clean Cu(111), surface Cu atom (bonded to 9 Cu, and to Ge of the adsorbate; level with the adsorbate-free surface's top heavy atom) beside reacted Ge2H6 (split into Ge2H5 (on Cu) and H (on Cu)), θ = 1.14 nm⁻²; r²SCAN on r²SCAN+rVV10 geometries (remark: other products may be lower); ground-state partial charge on Cu from Bader analysis: -0.01 e; final-state Bader charge of Cu, including the core-hole charge: 0.49 e